r2SCAN+rVV10 predicts that Sb substituting for Si at the coincidence interface of Pnma NiSi(010) with two sheets of graphene (one solute atom per 1.13 nm², matched at 4:21 surface cells, rotated by 12.6°, graphene strained by 2.4% and 1%) (remark: not checked against measurements; an idealized interface, with no sites tried inside the graphene) has a solute binding energy at the most stable site relative to a substitutional site in bulk NiSi, negative if bound of -2.27 eV.
RPBE predicts that substitutional Sb on an Si site at the coincidence interface between Pnma NiSi(010) and Ta-terminated WC-type TaN(0001) (solute coverage 1 atom per 1.42 nm², 5:19 coincidence cell, 7.4° rotation, TaN strained 3.5% and -3%) (remark: not checked against measurements; an idealized interface, with no sites tried inside the TaN) has a solute binding energy at the most stable site relative to a substitutional site in bulk NiSi, negative if bound of -0.44 eV.